First-principles data

| Compound | Space group | Case | experimental value | Functional | Formation energy [eV/atom] |
|---|---|---|---|---|---|
| La2YMg2 | No. 139 | - | - | PBEsol | -0.06 |
| Mn7FeNO17 | No. 1 | - | - | r2SCAN+U | -1.64 |
| Zn3GaAl5 | No. 156 | - | - | r2SCAN | 0.03 |
| CaB2O4 | No. 15 | - | CaB2O4 (Pbcn): formation enthalpy -2030.9 kJ/mol (single crystal, 298 K) | r2SCAN | -2.91 |
| ZnNiO3 | No. 148 | - | - | r2SCAN+U | -1.12 |
| Mg2TiO3 | No. 2 | - | - | r2SCAN | -2.86 |
| PbNd3Hf3SbO14 | No. 152 | - | - | r2SCAN | -3.24 |
| BiInSi2Te6 | No. 146 | - | - | r2SCAN+rVV10 | -0.26 |
| Sc2H2S | No. 164 | - | - | r2SCAN | -1.33 |
| SrSiO3 | Pm-3m | - | SrSiO3 (C2/c): formation enthalpy -1633.9 kJ/mol (298 K) | r2SCAN | -2.99 |
| SrLaCeN3 | P3m1 | - | - | r2SCAN | -1.43 |
| Cr2GaB | No. 194 | - | - | PBEsol | -0.12 |
| Gd2CuTiO6 | No. 11 | - | - | r2SCAN | -3.05 |
| CaZn2Ti2Ta2O12 | No. 148 | - | - | HSE06 | -2.79 |
| BaY2S4 | No. 62 | - | - | r2SCAN | -2.49 |
| Cd4SiAs4 | No. 4 | no spin | - | r2SCAN+rVV10 | -0.13 |